Simulation summary

HSE06 on r²SCAN geometries run on AlN in P63mc, ordered alloy with Ca on 1 of 8 Al sites, wurtzite structure, neutral Al7CaN8 cell of symmetry Cm, in tension along [0001], other stresses relaxed (remark: not checked against measurements; the cell distorts with no load, and only one orientation of that was followed; earlier instabilities weren't tested) finished: theoretical tensile strength (estimated at the strain of the r2SCAN stress peak) = 29.8 GPa